Computed values

PtSeS (space group P3m1), at 600 K
functional: r2SCAN+rVV10
lattice thermal conductivity: 26 W/(m K)
isotopically pure lattice thermal conductivity: 26 W/(m K)
lattice thermal conductivity in 100 nm grains: 15 W/(m K)
lattice thermal diffusivity: 13 mm²/s
isochoric heat capacity: 2.04 MJ/(m³ K)
heat capacity weighted anharmonic linewidth percent of frequency: 0.83

NaErO2 (space group R-3m), at 300 K
functional: r2SCAN
lattice thermal conductivity: 10 W/(m K)
isotopically pure lattice thermal conductivity: 10 W/(m K)
lattice thermal conductivity in 100 nm grains: 6.8 W/(m K)
lattice thermal diffusivity: 3.9 mm²/s
isochoric heat capacity: 2.62 MJ/(m³ K)
heat capacity weighted anharmonic linewidth percent of frequency: 2.4

LaAgO3 (space group Pbcm), at 600 K
functional: r2SCAN
lattice thermal conductivity (a): 3.2 W/(m K)
lattice thermal conductivity (b): 3.0 W/(m K)
lattice thermal conductivity (c): 4.9 W/(m K)

CrMoSiO6 (space group P42nm), at 300 K
functional: r2SCAN+U
lattice thermal conductivity (a): 31 W/(m K)
lattice thermal conductivity (b): 31 W/(m K)
lattice thermal conductivity (c): 31 W/(m K)

NiSeO4 (space group Cmcm), at 600 K
functional: r2SCAN+U
lattice thermal conductivity (a): 6.3 W/(m K)
lattice thermal conductivity (b): 4.8 W/(m K)
lattice thermal conductivity (c): 4.5 W/(m K)

BaIn2Se2S2 (space group Cccm), at 600 K
functional: r2SCAN+rVV10
lattice thermal conductivity (a): 1.7 W/(m K)
lattice thermal conductivity (b): 1.0 W/(m K)
lattice thermal conductivity (c): 1.0 W/(m K)

La(CN2)Cl (space group P21/m), at 300 K
functional: r2SCAN
lattice thermal conductivity: 3.7 W/(m K)
isotopically pure lattice thermal conductivity: 3.7 W/(m K)
lattice thermal conductivity in 100 nm grains: 2.8 W/(m K)
lattice thermal diffusivity: 1.9 mm²/s
isochoric heat capacity: 1.91 MJ/(m³ K)
heat capacity weighted anharmonic linewidth percent of frequency: 2.0

Ni3P2Se8 (space group P-3m1), at 600 K
functional: r2SCAN+rVV10
lattice thermal conductivity (a): 0.98 W/(m K)
lattice thermal conductivity (b): 0.98 W/(m K)
lattice thermal conductivity (c): 0.75 W/(m K)

SrZrTeO6 (space group P312), at 300 K
functional: r2SCAN
lattice thermal conductivity (a): 6.0 W/(m K)
lattice thermal conductivity (b): 6.0 W/(m K)
lattice thermal conductivity (c): 3.4 W/(m K)

CaLaCoNbO6 (space group Pc), at 300 K
functional: r2SCAN+U
lattice thermal conductivity (a): 3.1 W/(m K)
lattice thermal conductivity (b): 2.6 W/(m K)
lattice thermal conductivity (c): 3.0 W/(m K)

BaHo2CuO5 (space group Pnma), at 300 K
functional: r2SCAN
lattice thermal conductivity (a): 4.4 W/(m K)
lattice thermal conductivity (b): 5.0 W/(m K)
lattice thermal conductivity (c): 4.0 W/(m K)

Cu2ScO4 (space group C2/c), at 600 K
functional: r2SCAN
lattice thermal conductivity (a): 7.0 W/(m K)
lattice thermal conductivity (b): 5.6 W/(m K)
lattice thermal conductivity (c): 7.0 W/(m K)

BaAl4Sb2O12 (space group I4/m), at 300 K
functional: r2SCAN
lattice thermal conductivity: 8.3 W/(m K)
isotopically pure lattice thermal conductivity: 8.4 W/(m K)
lattice thermal conductivity in 100 nm grains: 5.1 W/(m K)
lattice thermal diffusivity: 3.3 mm²/s
isochoric heat capacity: 2.53 MJ/(m³ K)
heat capacity weighted anharmonic linewidth percent of frequency: 0.91

Co5MnSe8 (space group F-43m), at 300 K
functional: r2SCAN
lattice thermal conductivity: 12 W/(m K)
isotopically pure lattice thermal conductivity: 13 W/(m K)
lattice thermal conductivity in 100 nm grains: 6.3 W/(m K)
lattice thermal diffusivity: 5.8 mm²/s
isochoric heat capacity: 2.09 MJ/(m³ K)
heat capacity weighted anharmonic linewidth percent of frequency: 0.46

GeTe (space group Pnma), at 600 K
functional: r2SCAN+rVV10
lattice thermal conductivity: 1.4 W/(m K)
isotopically pure lattice thermal conductivity: 1.4 W/(m K)
lattice thermal conductivity in 100 nm grains: 1.2 W/(m K)
lattice thermal diffusivity: 0.96 mm²/s
isochoric heat capacity: 1.45 MJ/(m³ K)
heat capacity weighted anharmonic linewidth percent of frequency: 3.0

MgSiO3 post-perovskite (space group Cmcm), at 300 K
functional: r2SCAN
lattice thermal conductivity (a): 25 W/(m K)
lattice thermal conductivity (b): 9.5 W/(m K)
lattice thermal conductivity (c): 16 W/(m K)
measured: MgSiO3 (enstatite, Pbca): thermal conductivity 4.5 W/(m K) (298 K, average of literature measurements, mostly 20-35 C), thermal conductivity 4.34 W/(m K) (293 K)

CuMnGaSe3 (space group Cm), at 300 K
functional: r2SCAN
lattice thermal conductivity (a): 5.0 W/(m K)
lattice thermal conductivity (b): 6.1 W/(m K)
lattice thermal conductivity (c): 5.2 W/(m K)

CdI2-type PtO2, at 600 K
functional: r2SCAN+rVV10
lattice thermal conductivity (a): 180 W/(m K)
lattice thermal conductivity (b): 180 W/(m K)
lattice thermal conductivity (c): 3.2 W/(m K)

BaCaAgBi (space group F-43m), at 300 K
functional: r2SCAN+rVV10
lattice thermal conductivity: 0.68 W/(m K)
isotopically pure lattice thermal conductivity: 0.69 W/(m K)
lattice thermal conductivity in 100 nm grains: 0.56 W/(m K)
lattice thermal diffusivity: 0.54 mm²/s
isochoric heat capacity: 1.27 MJ/(m³ K)
heat capacity weighted anharmonic linewidth percent of frequency: 4.9

BaGa2Te4 (space group Cccm), at 600 K
functional: r2SCAN+rVV10
lattice thermal conductivity (a): 1.3 W/(m K)
lattice thermal conductivity (b): 0.76 W/(m K)
lattice thermal conductivity (c): 0.63 W/(m K)

In2SnO5 (space group Pnma), at 300 K
functional: r2SCAN
lattice thermal conductivity: 2.3 W/(m K)
isotopically pure lattice thermal conductivity: 2.3 W/(m K)
lattice thermal conductivity in 100 nm grains: 1.8 W/(m K)
lattice thermal diffusivity: 0.87 mm²/s
isochoric heat capacity: 2.60 MJ/(m³ K)
heat capacity weighted anharmonic linewidth percent of frequency: 7.7

AgNiPd2O6 (space group C2/m), at 300 K
functional: r2SCAN+U
lattice thermal conductivity (a): 9.2 W/(m K)
lattice thermal conductivity (b): 8.9 W/(m K)
lattice thermal conductivity (c): 2.0 W/(m K)

BaLa2O4 (space group Fd-3m), at 300 K
functional: r2SCAN
lattice thermal conductivity: 7.0 W/(m K)
isotopically pure lattice thermal conductivity: 7.1 W/(m K)
lattice thermal conductivity in 100 nm grains: 3.8 W/(m K)
lattice thermal diffusivity: 4.0 mm²/s
isochoric heat capacity: 1.78 MJ/(m³ K)
heat capacity weighted anharmonic linewidth percent of frequency: 2.9

HoAlO3 (space group Pnma), at 300 K
functional: r2SCAN
lattice thermal conductivity (a): 9.9 W/(m K)
lattice thermal conductivity (b): 13 W/(m K)
lattice thermal conductivity (c): 12 W/(m K)